Calculated properties

Compound & Space group & Functional & Result \\
\hline
I$_6$K$_2$RbTl$_3$ & No. 12 & r2SCAN+rVV10 & Tl 6p orbital occupancy per atom 0.9; I 5p orbital occupancy per atom 5.5; I 5p-band center vs. VBM (occupied states) -1.15 eV \\
AgAl$_3$Au$_2$CaY$_2$ & No. 38 & r²SCAN & Al 3p orbital occupancy per atom 2.6; aluminum 3p band centre (filled states only, Fermi level at zero) -2.62 eV \\
Ca$_5$Sb$_3$ & No. 193 & r2SCAN+rVV10 & Sb 5s orbital occupancy per atom 1.8; antimony 5s band centre (filled states only, Fermi level at zero) -9.63 eV; Sb 5p orbital occupancy per atom 4.9; antimony 5p band centre (filled states only, Fermi level at zero) -2.77 eV \\
C6H12N2O4 & P21 & r2SCAN+rVV10 & N 2p orbital occupancy per atom 3.9; N 2p-band center vs. VBM (occupied states) -5.99 eV \\
Al$_9$CaRh$_2$ & No. 191 & r²SCAN & Rh 4d orbital occupancy per atom 8.5; rhodium 4d band centre (filled states only, Fermi level at zero) -4.03 eV; Al 3p orbital occupancy per atom 2.2; aluminum 3p band centre (filled states only, Fermi level at zero) -3.70 eV \\
C$_{26}$H$_{36}$Al$_2$Cl$_6$N$_2$ & No. 2 & r2SCAN+rVV10 & C 2p orbital occupancy per atom 3.0; C 2p-band center vs. VBM (occupied states) -4.22 eV; Cl 3p orbital occupancy per atom 5.5; Cl 3p-band center vs. VBM (occupied states) -2.15 eV \\
AsBa$_5$I$_5$ & No. 12 & r2SCAN+rVV10 & Ba 5p orbital occupancy per atom 6.0; barium 5p band centre (filled states only, Fermi level at zero) -15.08 eV; As 4s orbital occupancy per atom 1.8; arsenic 4s band centre (filled states only, Fermi level at zero) -10.23 eV; As 4p orbital occupancy per atom 5.0; arsenic 4p band centre (filled states only, Fermi level at zero) -2.31 eV \\
Pt$_3$RhSn$_4$ & No. 10 & r²SCAN & Rh 4d orbital occupancy per atom 8.5; rhodium 4d band centre (filled states only, Fermi level at zero) -2.55 eV; Pt 5d orbital occupancy per atom 9.0; platinum 5d band centre (filled states only, Fermi level at zero) -3.78 eV; Sn 5s orbital occupancy per atom 1.5; tin 5s band centre (filled states only, Fermi level at zero) -7.71 eV \\
Pd$_2$Pt$_3$Rh$_2$ & No. 12 & r²SCAN & Rh 4d orbital occupancy per atom 8.1; rhodium 4d band centre (filled states only, Fermi level at zero) -2.72 eV; Pd 4d orbital occupancy per atom 9.2; palladium 4d band centre (filled states only, Fermi level at zero) -3.04 eV; Pt 5d orbital occupancy per atom 8.9; platinum 5d band centre (filled states only, Fermi level at zero) -3.40 eV \\
AgAl$_2$Mg$_3$Y$_3$ & No. 189 & r²SCAN & Y 4d orbital occupancy per atom 2.2; yttrium 4d band centre (filled states only, Fermi level at zero) -1.37 eV; Ag 4d orbital occupancy per atom 9.8; silver 4d band centre (filled states only, Fermi level at zero) -5.22 eV; Al 3p orbital occupancy per atom 2.9; aluminum 3p band centre (filled states only, Fermi level at zero) -1.47 eV \\
Zr6IrBi2 & P-62m & r²SCAN & Zr 4d orbital occupancy per atom 3.1; zirconium 4d band centre (filled states only, Fermi level at zero) -1.76 eV; Ir 5d orbital occupancy per atom 7.8; iridium 5d band centre (filled states only, Fermi level at zero) -3.35 eV; Bi 6s orbital occupancy per atom 1.6; bismuth 6s band centre (filled states only, Fermi level at zero) -11.75 eV \\
Br$_4$CsMnRb & No. 11 & r2SCAN+U+rVV10 & Br 4p orbital occupancy per atom 5.7; Br 4p-band center vs. VBM (occupied states) -1.64 eV \\
Tl2CaInCl5 & Cmc21 & r2SCAN+rVV10 & Tl 6s orbital occupancy per atom 1.9; Tl 6s-band center vs. VBM (occupied states) -3.45 eV; Tl 6p orbital occupancy per atom 0.8; In 5s orbital occupancy per atom 1.9; In 5s-band center vs. VBM (occupied states) -1.93 eV; In 5p orbital occupancy per atom 0.8 \\
AsMn$_2$Sb & No. 187 & r²SCAN & Mn 3d orbital occupancy per atom 5.5; manganese 3d band centre (filled states only, Fermi level at zero) -3.49 eV; Sb 5s orbital occupancy per atom 1.8; antimony 5s band centre (filled states only, Fermi level at zero) -9.84 eV; Sb 5p orbital occupancy per atom 3.8; antimony 5p band centre (filled states only, Fermi level at zero) -3.38 eV \\
BaLaS$_2$ & No. 166 & r2SCAN+rVV10 & Ba 5p orbital occupancy per atom 6.0; barium 5p band centre (filled states only, Fermi level at zero) -14.18 eV; La 5d orbital occupancy per atom 2.1; La 4f orbital occupancy per atom 0.2; lanthanum 4f band centre (filled states only, Fermi level at zero) -3.08 eV; S 3p orbital occupancy per atom 4.9 \\
CoGa$_5$Ru$_4$ & No. 123 & r²SCAN & Ga 4p orbital occupancy per atom 2.1; gallium 4p band centre (filled states only, Fermi level at zero) -4.10 eV \\
C$_2$GeInZr$_4$ & No. 187 & r²SCAN & Zr 4d orbital occupancy per atom 2.9; zirconium 4d band centre (filled states only, Fermi level at zero) -2.62 eV; In 5s orbital occupancy per atom 1.2; indium 5s band centre (filled states only, Fermi level at zero) -5.26 eV; In 5p orbital occupancy per atom 2.2; indium 5p band centre (filled states only, Fermi level at zero) -2.27 eV \\
La2InBi & Cmcm & r2SCAN+rVV10 & La 5d orbital occupancy per atom 1.9; La 4f orbital occupancy per atom 0.1; lanthanum 4f band centre (filled states only, Fermi level at zero) -1.25 eV; In 5s orbital occupancy per atom 1.2; indium 5s band centre (filled states only, Fermi level at zero) -5.14 eV; In 5p orbital occupancy per atom 2.3 \\
C$_4$H$_8$CaO$_{10}$P$_2$ & No. 13 & r2SCAN+rVV10 & H 1s orbital occupancy per atom 0.5; H 1s-band center vs. VBM (occupied states) -5.53 eV; C 2p orbital occupancy per atom 2.5; C 2p-band center vs. VBM (occupied states) -4.40 eV; P 3p orbital occupancy per atom 1.3; P 3p-band center vs. VBM (occupied states) -5.01 eV \\
AlAu$_4$Cu$_5$ & No. 2 & r²SCAN & Cu 3d orbital occupancy per atom 9.8; copper 3d band centre (filled states only, Fermi level at zero) -2.74 eV; Au 5d orbital occupancy per atom 9.7; gold 5d band centre (filled states only, Fermi level at zero) -5.22 eV; Al 3p orbital occupancy per atom 2.7; aluminum 3p band centre (filled states only, Fermi level at zero) -4.45 eV \\
Cl$_6$CsRbSn$_2$ & No. 15 & r2SCAN+rVV10 & Cs 5p orbital occupancy per atom 6.0; Cs 5p-band center vs. VBM (occupied states) -7.20 eV; Rb 4p orbital occupancy per atom 6.0; Rb 4p-band center vs. VBM (occupied states) -9.75 eV; Sn 5s orbital occupancy per atom 1.8; Sn 5s-band center vs. VBM (occupied states) -4.61 eV \\
BNNiPa & No. 129 & r²SCAN & Pa 6d orbital occupancy per atom 2.5; protactinium 6d band centre (filled states only, Fermi level at zero) -4.00 eV; Pa 5f orbital occupancy per atom 1.6; protactinium 5f band centre (filled states only, Fermi level at zero) -1.94 eV; Ni 3d orbital occupancy per atom 8.6; nickel 3d band centre (filled states only, Fermi level at zero) -2.81 eV \\
C$_6$F$_{15}$P & No. 148 & r2SCAN+rVV10 & C 2p orbital occupancy per atom 1.6; C 2p-band center vs. VBM (occupied states) -7.46 eV; P 3p orbital occupancy per atom 2.9; P 3p-band center vs. VBM (occupied states) -2.15 eV; F 2p orbital occupancy per atom 5.2; F 2p-band center vs. VBM (occupied states) -5.19 eV \\
Bi$_2$CaCs$_2$Zn & No. 72 & r2SCAN+rVV10 & Bi 6p orbital occupancy per atom 4.7; Bi 6p-band center vs. VBM (occupied states) -1.10 eV \\